Computed values

According to PBEsol+DMFT, the point defect Rh_{Ir} in W2Ir3Co3 in P-6m2 (16.7% Rh-doped) has a largest lasting moment of a d shell in the paramagnet of 0.323 μB and a largest instantaneous moment of a d shell of 1.494 μB.
According to PBEsol+DMFT, the point defect Zn_{Au} (next to 5 Au, 4 Sc and 1 V) in ScVAu4 in P4/mmm (1 out of 16) has a largest lasting moment of a d shell in the paramagnet of 2.563 μB and a largest instantaneous moment of a d shell of 2.967 μB.
According to PBEsol+DMFT, the (11-20) face of SrRuGe3 in P63/mmc (6.1 Å thick layer) has a largest lasting moment of a d shell in the paramagnet of 0.047 μB, a largest instantaneous moment of a d shell of 1.443 μB and a mass enhancement of the quasiparticles of 1.040.
According to PBEsol+DMFT, the (110) face of TiW3 in Fm-3m (4.4 Å thick layer) has a largest lasting moment of a d shell in the paramagnet of 0.144 μB, a largest instantaneous moment of a d shell of 1.594 μB and a mass enhancement of the quasiparticles of 1.054.
According to PBEsol+DMFT, the (10-10) face of Ta2NbP3 in R32 (4.9 Å thick layer) has a largest lasting moment of a d shell in the paramagnet of 0.170 μB, a largest instantaneous moment of a d shell of 1.719 μB and a mass enhancement of the quasiparticles of 1.044.
According to PBEsol+DMFT, γ2-Mn5Al8 in R3m has a largest lasting moment of a d shell in the paramagnet of 2.317 μB and a largest instantaneous moment of a d shell of 2.852 μB.
At the PBEsol+DMFT level, B substituting for Si (site 1 of 2) in Ta2MoSi2C5 in P3m1 (1 in 8) shows a largest lasting moment of a d shell in the paramagnet of 0.270 μB and a largest instantaneous moment of a d shell of 1.752 μB.
According to PBEsol+DMFT, Ru3Co in P-6m2 has a largest lasting moment of a d shell in the paramagnet of 0.660 μB and a largest instantaneous moment of a d shell of 1.649 μB.
At the PBEsol+DMFT level, the point defect Se_{S} (next to 3 Cd and 1 Mn) in Cd4MnS5 in I-4 (1 out of 15) shows a largest lasting moment of a d shell in the paramagnet of 4.804 μB and a largest instantaneous moment of a d shell of 4.825 μB.
According to PBEsol+DMFT, Rh2InP in Pmmn has a largest lasting moment of a d shell in the paramagnet of 0.000 μB, a largest instantaneous moment of a d shell of 1.178 μB and a mass enhancement of the quasiparticles of 1.060.
According to PBEsol+DMFT, the (010) face of Pt5Ni in Cmmm (11.6 Å thick layer) has a largest lasting moment of a d shell in the paramagnet of 0.500 μB, a largest instantaneous moment of a d shell of 1.059 μB and a mass enhancement of the quasiparticles of 1.375.
According to PBEsol+DMFT, Cs2MnF5 in P4/mmm (remark: not the ground state) has a largest lasting moment of a d shell in the paramagnet of 3.918 μB and a largest instantaneous moment of a d shell of 3.968 μB.